RPBE//r2SCAN+rVV10 predicts that the reaction Hf* + 4 F* + SiBr4(g) → Hf vacancy + HfF3Br(g) + SiFBr3(g) at a top Hf atom (originally bonded to already come out onto the surface, 6.3 Å from its site, and has 6 F) on fluorinated monoclinic HfO2(-111), with 18.3 F per nm² (in a rebuilt form of the surface, 1.31 nm² cell) (remark: r2SCAN+rVV10 missed its lab check on which materials etch; the surface has many rebuilt forms, and lower ones may exist; the surface is metastable, as it has a lower form) has an overall reaction energy per atom removed of 0.80 eV.
r2SCAN+rVV10 predicts that the reaction Ni* + 2 Cl* + CH3CN(g) → Ni vacancy + NiCl2(CH3CN)(g) at a top Ni atom (originally bonded to 5 Cl) on NiCl2 surface with (10-14) orientation (1.44 nm² cell) (remark: not checked against measurements) has an overall reaction energy per atom removed of 2.40 eV.
RPBE//r2SCAN+rVV10 predicts that the reaction Zr* + 4 F* + 2 CH4(g) → Zr vacancy + ZrF2(CH3)2(g) + 2 HF(g) at a top Zr atom (originally bonded to 6 F) on β-ZrF4(-111) (1.80 nm² cell) (remark: r2SCAN+rVV10 missed its lab check on which materials etch) has an overall reaction energy per atom removed of 5.27 eV.
HSE06-D3(BJ)//r2SCAN+rVV10 predicts that the reaction Co* + 2 Cl* + 2 H(Me2amd)(g) → Co vacancy + Co(Me2amd)2(g) + 2 HCl(g) (Me2amd = N,N'-dimethylacetamidinate) at a top Co atom (originally bonded to 5 Cl) on CoCl2(10-14) (1.49 nm² cell) (remark: r2SCAN+rVV10 missed its lab check on which materials etch; another spin state is close in energy) has an overall reaction energy per atom removed of 3.98 eV.
r2SCAN+rVV10 predicts that the reaction Y* + 3 F* + HCl(g) → Y vacancy + YF2Cl(g) + HF(g) at a top Y atom (originally bonded to 8 F) on YF3 surface with (010) orientation (1.66 nm² cell) (remark: this method missed its lab check on which materials etch) has an overall reaction energy per atom removed of 6.56 eV.
ωB97M-V//r2SCAN+rVV10 predicts that the reaction Ga* + 3 F* + 2 C2H6(g) → Ga vacancy + GaF(C2H5)2(g) + 2 HF(g) at a top Ga atom (originally bonded to 3 F and 2 O) on fluorinated (010)-oriented beta-phase Ga2O3, fluorine areal density 11.6×10¹⁴ cm⁻² (1.37 nm² cell) (remark: r2SCAN+rVV10 missed its lab check on which materials etch; the surface is metastable, as it has a lower form) has an overall reaction energy per atom removed of 6.53 eV.
rev-vdW-DF2//r2SCAN+rVV10 gives the etch reaction InF3(s) + 3 H2(g) → InH3(g) + 3 HF(g) of bulk solid phase of InF3 (space group R-3c) (remark: only r2SCAN+rVV10 has a lab check's verdict) an overall reaction energy per atom removed of 4.19 eV.
HSE06-D3(BJ)//r2SCAN+rVV10 gives the etch reaction HfF4(s) + Htfac(g) → HfF3(tfac)(g) + HF(g) (tfac = trifluoroacetylacetonate) of bulk solid phase of HfF4 (space group C2/c) (remark: only r2SCAN+rVV10 has a lab check's verdict) an overall reaction energy per atom removed of 2.20 eV.
r2SCAN+rVV10 predicts that the reaction La* + 3 F* + 2 NH3(g) → La vacancy + LaF3(NH3)2(g) at a top La atom (originally bonded to 9 F) on LaF3(0001) (1.33 nm² cell) (remark: not checked against measurements) has an overall reaction energy per atom removed of 4.53 eV.
rev-vdW-DF2//r2SCAN+rVV10 gives the reaction Hf* + 4 F* + 2 HCOOH(g) → Hf vacancy + HfF2(HCOO)2(g) + 2 HF(g) at a top Hf atom (originally bonded to 6 F) on HfF4 surface with (100) orientation (1.52 nm² cell) (remark: r2SCAN+rVV10 missed its lab check on which materials etch) an overall reaction energy per atom removed of 3.14 eV.
HSE06-D3(BJ)//r2SCAN+rVV10 gives the reaction Zr* + 4 Hacac(g) → Zr vacancy holding 4 H + Zr(acac)4(g) at a top Zr atom (originally bonded to 6 O) on unmodified (-111) face of monoclinic-phase ZrO2 (1.33 nm² cell) (remark: r2SCAN+rVV10 missed its lab check on which materials etch) an overall reaction energy per atom removed of -1.87 eV.
RPBE//r2SCAN+rVV10 predicts that the reaction Sc* + 3 F* + Sn(acac)2(g) → Sc vacancy + ScF2(acac)(g) + SnF(acac)(g) at a top Sc atom (originally bonded to 6 F) on sixfold-coordinated site on ScF3(100) (1.62 nm² cell) (remark: r2SCAN+rVV10 missed its lab check on which materials etch; includes a rearrangement of the surface; the vacancy's form may be peculiar to r2SCAN+rVV10) has an overall reaction energy per atom removed of 2.97 eV.
RPBE//r2SCAN+rVV10 gives the etch reaction 1/2 In2O3(s) + 3 HCl(g) + 2 THF(g) → InCl3(THF)2(g) + 1.5 H2O(g) of bulk In2O3 (space group Ia-3) (remark: only r2SCAN+rVV10 has a lab check's verdict) an overall reaction energy per atom removed of -2.09 eV.
ωB97M-V//r2SCAN+rVV10 predicts that the reaction Zn* + 2 F* + 2 NH3(g) → Zn vacancy + ZnF2(NH3)2(g) at a top Zn atom (originally bonded to 5 F) on ZnF2 surface with (110) orientation (1.65 nm² cell) (remark: not checked against measurements) has an overall reaction energy per atom removed of 2.11 eV.
HSE06-D3(BJ)//r2SCAN+rVV10 predicts that the reaction Sn* + 4 F* + pyridine(g) → Sn vacancy + SnF4(py)(g) (py = pyridine) at a top Sn atom (originally bonded to 6 F) on SnF4 surface with (001) orientation (1.65 nm² cell) (remark: not checked against measurements) has an overall reaction energy per atom removed of 2.71 eV.
RPBE//r2SCAN+rVV10 gives the reaction La* + 3 Cl* + Hacac(g) → La vacancy + LaCl2(acac)(g) + HCl(g) at a top La atom (originally bonded to 8 Cl) on LaCl3 surface with (10-10) orientation (1.96 nm² cell) (remark: r2SCAN+rVV10 missed its lab check on which materials etch) an overall reaction energy per atom removed of 1.75 eV.
RPBE//r2SCAN+rVV10 predicts that the reaction Mg* + 2 F* + 2 SiCl4(g) → Mg vacancy + MgCl2(g) + 2 SiFCl3(g) at a top Mg atom (originally bonded to 5 F) on MgF2(110) (1.58 nm² cell) (remark: r2SCAN+rVV10 missed its lab check on which materials etch) has an overall reaction energy per atom removed of 3.10 eV.
HSE06-D3(BJ)//r2SCAN+rVV10 gives the reaction Hf* + 4 F* + 2 SiCl4(g) → Hf vacancy + HfF2Cl2(g) + 2 SiFCl3(g) at a top Hf atom (originally bonded to 6 F) on amorphous-state HfOF2 (1.39 nm² cell) (remark: r2SCAN+rVV10 missed its lab check on which materials etch; one site of one small amorphous model) an overall reaction energy per atom removed of 1.92 eV.
r2SCAN+rVV10 predicts that the reaction Al* + 3 F* + 3 CH4(g) → Al vacancy + Al(CH3)3(g) + 3 HF(g) at a top Al atom (originally bonded to 2 O and 2 F) on am-Al2O3 with 7.2 F per nm² of surface (1.11 nm² cell) (remark: this method missed its lab check on which materials etch; one patch of a glass that a learned potential made; the surface is metastable, as it has a lower form) has an overall reaction energy per atom removed of 9.29 eV.
rev-vdW-DF2//r2SCAN+rVV10 predicts that the reaction Ti* + 4 F* + 3 Hacac(g) → Ti vacancy + TiF(acac)3(g) + 3 HF(g) at a top Ti atom (originally bonded to 4 O and 2 F) on fluorinated anatase TiO2(101), with 10.3 F per nm² (1.16 nm² cell) (remark: r2SCAN+rVV10 missed its lab check on which materials etch) has an overall reaction energy per atom removed of 3.84 eV.
HSE06-D3(BJ)//r2SCAN+rVV10 gives the etch reaction AlF3(s) + 2 CH3CN(g) → AlF3(CH3CN)2(g) of bulk solid phase of AlF3 (space group R-3c) (remark: only r2SCAN+rVV10 has a lab check's verdict) an overall reaction energy per atom removed of 1.30 eV.
rev-vdW-DF2//r2SCAN+rVV10 gives the reaction Ga* + 3 F* + Si(CH3)3(OCH3)(g) → Ga vacancy + GaF2(OCH3)(g) + SiF(CH3)3(g) at a top Ga atom (originally bonded to 5 F) on GaF3(01-12) at its fivefold site (2.01 nm² cell) (remark: r2SCAN+rVV10 missed its lab check on which materials etch) an overall reaction energy per atom removed of 3.41 eV.
RPBE//r2SCAN+rVV10 predicts that the reaction Zn* + 2 HCl(g) + 2 PEt3(g) → Zn vacancy holding 2 H + ZnCl2(PEt3)2(g) at a top Zn atom (originally bonded to 3 O) on bare wurtzite ZnO(10-10) (1.34 nm² cell) (remark: not checked against measurements) has an overall reaction energy per atom removed of -2.82 eV.
ωB97M-V//r2SCAN+rVV10 gives the reaction Cr* + 3 Hhfac(g) → Cr vacancy holding 3 H + Cr(hfac)3(g) at a top Cr atom (originally bonded to 5 O) on clean (01-12) surface of Cr2O3 (1.32 nm² cell) (remark: r2SCAN+rVV10 missed its lab check on which materials etch) an overall reaction energy per atom removed of -2.60 eV.
rev-vdW-DF2//r2SCAN+rVV10 gives the etch reaction Rh(s) + 3 Hhfac(g) → Rh(hfac)3(g) + 1.5 H2(g) of solid rhodium (space group Fm-3m) (remark: only r2SCAN+rVV10 has a lab check's verdict) an overall reaction energy per atom removed of 0.48 eV.
HSE06-D3(BJ)//r2SCAN+rVV10 gives the reaction Al* + 3 F* + 3 HCl(g) → Al vacancy + AlCl3(g) + 3 HF(g) at a top Al atom (originally bonded to 4 F and 2 O) on amorphous-state AlOF (in a rebuilt form of the surface, 1.39 nm² cell) (remark: r2SCAN+rVV10 missed its lab check on which materials etch; one site of one small amorphous model) an overall reaction energy per atom removed of 5.74 eV.
RPBE//r2SCAN+rVV10 gives the etch reaction Ir(s) + 3 HCOOH(g) → Ir(HCOO)3(g) + 1.5 H2(g) of solid iridium (space group Fm-3m) (remark: only r2SCAN+rVV10 has a lab check's verdict) an overall reaction energy per atom removed of 3.15 eV.
HSE06-D3(BJ)//r2SCAN+rVV10 predicts that the etch reaction AgCl(s) + NH3(g) → AgCl(NH3)(g) of bulk AgCl (space group Fm-3m) (remark: only r2SCAN+rVV10 has a lab check's verdict) has an overall reaction energy per atom removed of 1.08 eV.
r2SCAN+rVV10 gives the reaction Zn* + 2 Cl* + TMEDA(g) → Zn vacancy + ZnCl2(TMEDA)(g) (TMEDA = tetramethylethylenediamine) at a top Zn atom (originally bonded to 4 Cl) on ZnCl2(100) (δ polymorph) (1.82 nm² cell) (remark: not checked against measurements) an overall reaction energy per atom removed of 0.60 eV.
rev-vdW-DF2//r2SCAN+rVV10 gives the reaction Mg* + 2 Cl* + DME(g) → Mg vacancy + MgCl2(DME)(g) (DME = 1,2-dimethoxyethane) at a top Mg atom (originally bonded to 5 Cl) on MgCl2 surface with (10-14) orientation (1.56 nm² cell) (remark: not checked against measurements) an overall reaction energy per atom removed of 1.38 eV.